First-principles data

We ran PET-MAD-S 1.6 (machine-learned potential) on a (100)-oriented HfNb2N surface (space group P4/nmm) (8.1 Å film) and found that its surface energy is 2.6 J/m².
We ran hybrid DFT (HSE06) on a (100)-oriented Mg6AgAl surface (space group I4/mmm) (4.5 Å film) (remark: doubtful: it includes the strain energy of another functional's geometry) and found that its surface energy is 0.8 J/m².
We ran PET-OMat-S (machine-learned potential) on a (11-20)-oriented Mg4Rh2SnGe surface (space group P-6m2) (8.8 Å film) and found that its surface energy is 0.9 J/m².
We ran PET-OMat-S (machine-learned potential) on the (110) surface of CrAl (space group P4/nmm) (12.6 Å film) and found that its surface energy is 1.9 J/m².
When a (010)-oriented PdSe2 surface (space group Pa-3) (15.0 Å film) is calculated with PET-OMat-S (machine-learned potential), the surface energy is 0.2 J/m².
We ran DFT (r2SCAN) on the (110) surface of Pd4Au4Bi (space group I4/mmm) (12.3 Å film) and found that its surface energy is 1.2 J/m².
We ran rev-vdW-DF2 on a (11-20)-oriented SrCaAu2Ga2 surface (space group P-3m1) (6.8 Å film) (remark: doubtful: it includes the strain energy of another functional's geometry) and found that its surface energy is 1.1 J/m².
When a (001)-oriented cementite-type Cr3C surface (6.7 Å film) is calculated with hybrid DFT (HSE06) (remark: doubtful: it includes the strain energy of another functional's geometry), the surface energy is 2.9 J/m².
When a (001)-oriented Pd6Al5 surface (space group Immm) (12.9 Å film) is calculated with r²SCAN+rVV10+SOC (remark: doubtful: it includes the strain energy of another functional's geometry), the surface energy is 1.6 J/m².
We ran TM on a (110)-oriented Mg2AuAg surface (space group Fm-3m) (11.5 Å film) (remark: doubtful: it includes the strain energy of another functional's geometry) and found that its surface energy is 1.1 J/m².
When a (100)-oriented Pd5Se surface (space group C2/m) (11.5 Å film) is calculated with MACE-MPA-0 (machine-learned potential), the surface energy is 1.1 J/m².
When the (100) surface of Hf2AlSi2 (space group Immm) (3.8 Å film) is calculated with hybrid DFT (HSE06) (remark: doubtful: it includes the strain energy of another functional's geometry), the surface energy is 1.8 J/m².
When a (100)-oriented AgIn8 surface (space group I4/mmm) (4.9 Å film) is calculated with DFT (PBEsol), the surface energy is 0.6 J/m².
We ran PET-MAD-S 1.6 (machine-learned potential) on a (001)-oriented CuSn2 surface (space group Pnma) (5.9 Å film) and found that its surface energy is 0.3 J/m².
We ran HISS on a (100)-oriented LaPt2Ge surface (space group Pnma) (3.8 Å film) (remark: doubtful: it includes the strain energy of another functional's geometry) and found that its surface energy is 1.3 J/m².
We ran r²SCAN+SOC on a (311)-oriented Pd surface (space group Fm-3m) (8.2 Å film) (remark: doubtful: it includes the strain energy of another functional's geometry) and found that its surface energy is 1.8 J/m². In the lab, Pd (fcc, Fm-3m) shows a mean surface energy of 2.1 J/m².
When a (110)-oriented PtPd3P surface (space group C2/m) (10.6 Å film) is calculated with r²SCAN+SOC (remark: doubtful: it includes the strain energy of another functional's geometry), the surface energy is 1.7 J/m².
When a (001)-oriented KICl2 surface (space group C2/c) (13.0 Å film) is calculated with SevenNet-l3i5 (machine-learned potential), the surface energy is 0.1 J/m².
When a (110)-oriented AgCu9 surface (space group P4/mmm) (3.7 Å film) is calculated with PET-OMAD-S (machine-learned potential), the surface energy is 1.7 J/m².
When a (11-20)-oriented CaCdPH surface (space group P63mc) (10.5 Å film) is calculated with hybrid DFT (HSE06), the surface energy is 0.7 J/m².
We ran EAM (force field) on a (110)-oriented Ni3Fe surface (space group P4/mmm) (7.0 Å film) and found that its surface energy is 1.8 J/m².
When a (11-20)-oriented YScAu2Ga2 surface (space group P-3m1) (6.6 Å film) is calculated with r²SCAN+SOC, the surface energy is 1.6 J/m².
When a (110)-oriented BaCuMnSe3 surface (space group Cmcm) (3.8 Å film) is calculated with DFT (r2SCAN), the surface energy is 0.4 J/m².
When a (100)-oriented Ta5Pd surface (space group Cmmm) (4.6 Å film) is calculated with DFT (r2SCAN), the surface energy is 2.4 J/m².